Simulation summary

We ran transition-state theory on optB88-vdW//r2SCAN+rVV10 on MoO2Cl2 adsorbed on a full inhibitor layer of (dimethylamino)trimethylsilane (bound by SiMe3(NMe2) → SiC3H9* + C2H6N*; 0.7 per nm²) on dried amorphous SiO2 with 1.4 × 10¹⁴ free OH/cm² and strained, exposed surface Si (lateral cell area: 1.45 nm²) (remark: not checked against measurements; one patch of a glass that a learned potential made; the slab has a lower form; with estimated vibrations) and found that its Arrhenius desorption activation energy of the intact molecule at 400 °C is 0.86 eV, its log10 of the molecular desorption rate constant in s⁻¹ at 250 °C is 8.1, its log10 of the molecular desorption rate constant in s⁻¹ at 400 °C is 10.0 and its log10 of the molecular desorption rate constant in s⁻¹ at 550 °C is 11.2.
We ran transition-state theory on rev-vdW-DF2//r2SCAN+rVV10 on bis(tert-butylimido)bis(dimethylamido)molybdenum adsorbed on a full inhibitor layer of acetic acid (bound by AcOH + NH2* → C2H3O2* + NH3; 4.3 per nm²), less one molecule per cell, on amorphous Si3N4 with 4.3×10¹⁴ cm⁻² NH2 and 4.3×10¹⁴ cm⁻² NH (lateral cell area: 1.16 nm²) (remark: not checked against measurements; one patch of a glass that a learned potential made; the slab has a lower form; with estimated vibrations) and found that its Arrhenius desorption activation energy of the intact molecule at 250 °C is 0.72 eV, its log10 of the molecular desorption rate constant in s⁻¹ at 150 °C is 11.1 and its log10 of the molecular desorption rate constant in s⁻¹ at 250 °C is 12.7.
We ran transition-state theory on ωB97M-V//r2SCAN+rVV10 on bis(ethylcyclopentadienyl)ruthenium adsorbed on a full inhibitor layer of 3-hexyne (bound by hexyne + H* → C6H11*; 2.5 per nm²) on non-crystalline HfO2 with 6.7 surface OH groups per square nanometer (lateral cell area: 1.19 nm²) (remark: not checked against measurements; one patch of a glass that a learned potential made; with estimated vibrations) and found that its Arrhenius desorption activation energy of the intact molecule at 250 °C is 0.78 eV, its log10 of the molecular desorption rate constant in s⁻¹ at 150 °C is 8.9, its log10 of the molecular desorption rate constant in s⁻¹ at 250 °C is 10.7 and its log10 of the molecular desorption rate constant in s⁻¹ at 350 °C is 11.9.
We ran transition-state theory on r2SCAN+rVV10 on AsH3 adsorbed on bare Si0.5Ge0.5(100) in the p(2×2) buckled-dimer reconstruction (lateral cell area: 1.22 nm²) (remark: not checked against measurements; one random arrangement of the alloy) and found that its Arrhenius desorption activation energy of the intact molecule at 250 °C is 0.86 eV, its lg(A/s⁻¹) for desorption of the undissociated molecule, T = 250 °C is 15.5, its log10 of the molecular desorption rate constant in s⁻¹ at 150 °C is 5.2, its log10 of the molecular desorption rate constant in s⁻¹ at 250 °C is 7.2, its log10 of the molecular desorption rate constant in s⁻¹ at 350 °C is 8.5 and its log10 of the molecular desorption rate constant in s⁻¹ at 450 °C is 9.5.
We ran transition-state theory on r2SCAN+rVV10 on MoF6 adsorbed on a full inhibitor layer of butylphosphonic acid (bound by BuPO3H2 → PC4H10O3* + ½ H2; 5.6 per nm²), less one molecule per cell, on clean TiN(100) (lateral cell area: 1.78 nm²) (remark: not checked against measurements; it binds more strongly between the inhibitors; the adsorbed precursor is ionized, so this holds only at about one per cell; with estimated vibrations) and found that its Arrhenius desorption activation energy of the intact molecule at 400 °C is 1.54 eV, its lg(A/s⁻¹) for desorption of the undissociated molecule, T = 400 °C is 15.3, its log10 of the molecular desorption rate constant in s⁻¹ at 250 °C is 0.5, its log10 of the molecular desorption rate constant in s⁻¹ at 400 °C is 3.8 and its log10 of the molecular desorption rate constant in s⁻¹ at 550 °C is 5.9.
When tetrakis(dimethylamido)hafnium adsorbed on a full inhibitor layer of diethyl sulfide (bound by Et2S → C2H5S* + C2H5*; 2.7 per nm²), less one molecule per cell, on clean (110) surface of tungsten (lateral cell area: 1.48 nm²) is calculated with transition-state theory on optB88-vdW//r2SCAN+rVV10 (remark: not checked against measurements; with estimated vibrations), the Arrhenius desorption activation energy of the intact molecule at 250 °C is 1.00 eV, the log10 of the molecular desorption rate constant in s⁻¹ at 150 °C is 7.2, the log10 of the molecular desorption rate constant in s⁻¹ at 250 °C is 9.5 and the log10 of the molecular desorption rate constant in s⁻¹ at 350 °C is 11.0.
We ran transition-state theory on rev-vdW-DF2//r2SCAN+rVV10 on tricarbonyl(1,3-cyclohexadiene)ruthenium adsorbed on a full inhibitor layer of bis(dimethylamino)dimethylsilane (bound by SiMe2(NMe2)2 → SiC6H17N2* + ½ H2; 1.9 per nm²), less one molecule per cell, on clean (0001) surface of ruthenium (lateral cell area: 1.57 nm²) (remark: not checked against measurements; with estimated vibrations) and found that its Arrhenius desorption activation energy of the intact molecule at 250 °C is 3.24 eV, its log10 of the molecular desorption rate constant in s⁻¹ at 150 °C is -17.7, its log10 of the molecular desorption rate constant in s⁻¹ at 250 °C is -10.3 and its log10 of the molecular desorption rate constant in s⁻¹ at 350 °C is -5.3.
When MoO2Cl2 adsorbed on a full inhibitor layer of butanethiol (bound by BuSH → C4H9S* + ½ H2; 6.1 per nm²), less one molecule per cell, on bare Cu(111) (1.48 nm² cell) is calculated with transition-state theory on r2SCAN+rVV10 (remark: not checked against measurements; the inhibitors move aside, over an unknown barrier; with estimated vibrations), the Arrhenius desorption activation energy of the intact molecule at 400 °C is 1.16 eV, the lg(A/s⁻¹) for desorption of the undissociated molecule, T = 400 °C is 16.7, the log10 of the molecular desorption rate constant in s⁻¹ at 250 °C is 5.5, the log10 of the molecular desorption rate constant in s⁻¹ at 400 °C is 8.0 and the log10 of the molecular desorption rate constant in s⁻¹ at 550 °C is 9.5.